Calculated properties

GaBP2 (P3m1); DFT-PBE; transverse speed of sound in a polycrystal: 4.620 km/s; elastic Debye temperature: 602.0 K
MnSe (P63/mmc); DFT-r2SCAN; transverse speed of sound in a polycrystal: 2.366 km/s; elastic Debye temperature: 291.0 K [measured: MnSe (cubic, Fm-3m): Debye temperature = 360 K]
YSc2Al3N6 (C2/m); DFT-PBEsol; transverse speed of sound in a polycrystal: 5.601 km/s; elastic Debye temperature: 843.9 K
TiSiTaC3 (C2221); PET-OMAD-S (machine-learned potential); transverse speed of sound in a polycrystal: 3.226 km/s; elastic Debye temperature: 466.0 K
VWC2 (Pmm2); DFT-PBE; transverse speed of sound in a polycrystal: 4.183 km/s; elastic Debye temperature: 642.9 K
Al3PAs2 (P3m1); DFT-PBEsol; transverse speed of sound in a polycrystal: 3.553 km/s; elastic Debye temperature: 419.7 K
ordered In0.25Al0.75 (Cmmm); WC; transverse speed of sound in a polycrystal: 1.891 km/s; elastic Debye temperature: 239.2 K
YAlO3 (Imma); DFT (LDA); transverse speed of sound in a polycrystal: 4.450 km/s; elastic Debye temperature: 690.7 K [measured: YAlO3 (perovskite structure, Pnma): transverse speed of sound = 4.57 km/s (polycrystal)]
ordered KTa0.5Nb0.5O3 (P4/mmm); DFT-PBEsol; transverse speed of sound in a polycrystal: 4.610 km/s; elastic Debye temperature: 652.5 K
FeNiO2 (Fd-3m); PET-OMat-S (machine-learned potential) (remark: not the ground state); transverse speed of sound in a polycrystal: 2.414 km/s; elastic Debye temperature: 377.5 K
CaTeO4 (Cmcm); DFT-PBEsol; transverse speed of sound in a polycrystal: 2.217 km/s; elastic Debye temperature: 298.4 K
Hf2VC3 (P21/m); PET-OMat-S (machine-learned potential); transverse speed of sound in a polycrystal: 3.969 km/s; elastic Debye temperature: 581.6 K